DFT results

* (B, Y)-codoped w-AlN with B on 12.5% and Y on 12.5% of cation sites, fully relaxed Al36B6Y6N48 supercell, one special quasi-random structure: r2SCAN+rVV10 CN_eff(N) 3.0, mean bond distance of N to its bonded neighbours 1.796 angstrom
* cubic rocksalt (B1) GaN with magnesium and niobium substituting 16.7% and 8.33% of the cations, respectively, fully relaxed Ga36Mg8Nb4N48 supercell, one special quasi-random structure: r2SCAN+rVV10 CN_eff(N) 5.8, mean bond distance of N to its bonded neighbours 2.118 angstrom
* halite-type Al0.83Sc0.17N with gadolinium replacing 12.5% of the host cations, fully relaxed Al34Sc8Gd6N48 supercell, one special quasi-random structure: r2SCAN+rVV10 CN_eff(N) 5.2, mean bond distance of N to its bonded neighbours 2.086 angstrom
* wurtzite Al0.83Sc0.17N with 2.08% Lu on the cation sublattice, fully relaxed Al39Sc8LuN48 supercell, one special quasi-random structure: r2SCAN+rVV10 CN_eff(N) 3.9, mean bond distance of N to its bonded neighbours 1.920 angstrom
* halite-type Al0.67Sc0.33N with gallium replacing 25% of the host cations, fully relaxed Al20Sc16Ga12N48 supercell, one special quasi-random structure: r2SCAN+rVV10 CN_eff(N) 5.8, mean bond distance of N to its bonded neighbours 2.115 angstrom
* (Mg, Ti)-codoped w-AlN with Mg on 12.5% and Ti on 12.5% of cation sites, fully relaxed Al36Mg6Ti6N48 supercell, one special quasi-random structure: r2SCAN+rVV10 CN_eff(N) 3.9, mean bond distance of N to its bonded neighbours 1.908 angstrom
* (Mg, Hf)-codoped w-AlN with Mg on 8.33% and Hf on 8.33% of cation sites, (0001) film, in-plane biaxial strain +3%, a single quasi-random Al40Mg4Hf4N48 configuration: r2SCAN+rVV10 CN_eff(N) 3.9, mean bond distance of N to its bonded neighbours 1.940 angstrom
* zinc-blende Al0.75Sc0.25N doped with 12.5% Ca on the cation sublattice and compensated by 4.17% vacancies on the N sublattice, fully relaxed Al30Sc12Ca6N46 supercell, one special quasi-random structure: r2SCAN+rVV10 CN_eff(N) 3.5, mean bond distance of N to its bonded neighbours 1.947 angstrom
* rock salt Al0.75Sc0.25N with Ge on 18.8% of the cation sites and compensating vacancies on 6.25% of the cation sites, stress-free, one quasi-random Al24Sc12Ge9N48 cell: r2SCAN+rVV10 CN_eff(N) 5.2, mean bond distance of N to its bonded neighbours 2.062 angstrom